{"formula": "single Sr atom on unsupported 1H-phase MoTe2 monolayer with one substitutional O at an upper-face Te site", "xc": "r2SCAN+rVV10", "remark": "not checked against measurements", "barrier to pass through the sheet from where it lands (from above) [eV]": 3.72, "barrier to pass through the sheet from where it lands (from below) [eV]": 2.11}
{"formula": "one Sr atom on free-standing single-layer 1H-MoS2 with a lone substitutional Nb on one Mo position", "xc": "HSE06+rVV10 on r2SCAN+rVV10 geometries", "remark": "not checked against measurements", "barrier to pass through the sheet from where it lands [eV]": 9.09}
{"formula": "one O atom on free-standing monolayer h-BN with a four-atom hole (one N and its three neighbours)", "xc": "RPBE-D3(0) on r2SCAN+rVV10 geometries", "remark": "r2SCAN+rVV10 missed the one such barrier measured; bonds of the sheet break open; only between two bound sites, not for getting free; leaving the opening costs more; partly strain, at r2SCAN+rVV10's lattice constant", "barrier to pass through the sheet from where it lands [eV]": 0.08}
{"formula": "one Co atom on free-standing monolayer 1H-MoSe2 with two neighbouring empty Se columns", "xc": "RPBE on r2SCAN+rVV10 geometries", "remark": "not checked against measurements; the path didn't fully converge; assumes that the spin changes freely; leaving the opening costs more", "barrier to pass through the sheet from where it lands [eV]": 0.95, "barrier to pass through the sheet from its deepest site [eV]": 1.07}
{"formula": "Sr single atom on defective free-standing 1H-MoSe2 monolayer with one missing Mo atom", "xc": "RPBE on r2SCAN+rVV10 geometries", "remark": "not checked against measurements; a trap on the path costs more to leave; leaving the opening costs more", "barrier to pass through the sheet from where it lands [eV]": 0.95}
{"formula": "single Zr atom on unsupported 1H-phase MoSe2 monolayer with one substitutional O at an upper-face Se site", "xc": "RPBE on r2SCAN+rVV10 geometries", "remark": "not checked against measurements; the top is a crossing of two electronic states; a trap on the path costs more to leave; from below, a trap on the path costs more to leave; the highest hop lies on one face, not in the crossing", "barrier to pass through the sheet from where it lands (from above) [eV]": 1.13, "barrier to pass through the sheet from where it lands (from below) [eV]": 0.12}
{"formula": "one Sr atom on free-standing monolayer 1T-HfSe2 with two Se vacancies, one in each face and as close as they can be", "xc": "RPBE on r2SCAN+rVV10 geometries", "remark": "not checked against measurements; the empty opening is metastable", "barrier to pass through the sheet from where it lands [eV]": 1.48, "barrier to pass through the sheet from its deepest site [eV]": 1.49}
{"formula": "free-standing 1H-MoS2 monolayer with one top-face S monovacancy and a single Br atom on the sheet", "xc": "RPBE-D3(0) on r2SCAN+rVV10 geometries", "remark": "r2SCAN+rVV10 missed the one such barrier measured; bonds of the sheet break open; the atom probably desorbs more easily than it passes; partly strain, at r2SCAN+rVV10's lattice constant", "barrier to pass through the sheet from where it lands (from above) [eV]": 7.94, "barrier to pass through the sheet from where it lands (from below) [eV]": 6.42}